Q: What does PET-OMAD-S (machine-learned potential) give for the indium niobium vanadium oxide In₂NbVO₈ (P2, No. 3) (remark: doubtful: the cell and its end members may not have kept one structure)?
A: The enthalpy of mixing ΔH_mix from the P2/c end members InNbO₄ and InVO₄ is 6.313 meV/atom.